First-principles data

At the r2SCAN level, V on Al's site in alpha-Al2O3 (R-3c) (charge +2) shows a V self-force constant along the softest principal axis of 28.7 eV/Å², a V self-force constant in the principal direction of intermediate stiffness of 35.3 eV/Å² and a V self-force constant along the stiffest principal axis of 35.3 eV/Å².